| Compound | Symmetry | System | Theory | Result | lab value |
|---|---|---|---|---|---|
| ordered CdSe0.5Te0.5 | P3m1, no. 156 | - | r²SCAN+rVV10 | second-order elastic constant C33 77.00 GPa; second-order elastic constant C44 11.18 GPa; ν_VRH 0.371; polycrystalline longitudinal sound velocity 3.378 km s⁻¹; polycrystalline transverse sound velocity 1.532 km s⁻¹; Debye characteristic temperature from elastic data 162.9 K | - |
| argutite (germanium dioxide) | - | - | DFT-r2SCAN | second-order elastic constant C33 580.2 GPa; second-order elastic constant C44 156.5 GPa; ν_VRH 0.253; polycrystalline longitudinal sound velocity 8.455 km s⁻¹; polycrystalline transverse sound velocity 4.862 km s⁻¹; Debye characteristic temperature from elastic data 763.9 K | C33 599.4 GPa (rutile structure, 298 K), C44 161.5 GPa (rutile structure, 298 K), Poisson's ratio 0.26 (tetragonal, isotropic average), longitudinal speed of sound 8.56 km/s (rutile, 293 K, Hill average of single-crystal elastic constants, ultrasonic pulse), transverse speed of sound 4.85 km/s (rutile, polycrystal), Debye temperature 870 K (tetragonal) |
| hexagonal WO3 | P6/mmm | - | DFT-PBE | second-order elastic constant C33 568.7 GPa; second-order elastic constant C44 61.28 GPa; ν_VRH 0.233; polycrystalline longitudinal sound velocity 7.218 km s⁻¹; polycrystalline transverse sound velocity 4.258 km s⁻¹; Debye characteristic temperature from elastic data 568.5 K | WO3 (phase not stated): Debye temperature 380 K (1 to 55 K, calorimetric, heat capacity) |
| 4H-SiC | P63mc | started as P63mc | DFT-PBE | second-order elastic constant C33 532.8 GPa; second-order elastic constant C44 157.8 GPa; ν_VRH 0.163; calculated Vickers hardness (empirical relation) 28.05 GPa; polycrystalline longitudinal sound velocity 12.05 km s⁻¹; polycrystalline transverse sound velocity 7.649 km s⁻¹ | C33 553 GPa (4H, 300 K), C44 163 GPa (4H, 300 K), Poisson's ratio 0.21 (4H, 298 K), Knoop hardness 23.9 GPa (4-layer polytype, ceramic, 300 g load, mixed 4H/6H, powder with 0.98 wt% O, 3.12 g/cm3), longitudinal speed of sound 13.5 km/s (4H); SiC (phase not stated): transverse speed of sound 7.5 km/s (ceramic, 298 K, hot-pressed) |
| CsAgF2 | P4/mmm | - | DFT-PBE | second-order elastic constant C33 59.96 GPa; second-order elastic constant C44 7.96 GPa | - |
| sulfur | P3121, no. 152 | - | DFT-PBE | second-order elastic constant C33 115.2 GPa; second-order elastic constant C44 9.68 GPa; ν_VRH 0.274 | S (amorphous, glassy): Poisson's ratio 0.379 (273 K) |
| magnesium germanium nitride | P3m1, no. 156 | using the MgSiN2 cell parameters | DFT-PBE | second-order elastic constant C33 373.6 GPa; second-order elastic constant C44 46.17 GPa; ν_VRH 0.339; polycrystalline longitudinal sound velocity 7.990 km s⁻¹; polycrystalline transverse sound velocity 3.946 km s⁻¹; Debye characteristic temperature from elastic data 591.5 K | - |
| KSbS2 | R-3m, no. 166 | - | DFT-PBE | second-order elastic constant C33 66.00 GPa; second-order elastic constant C44 24.39 GPa | - |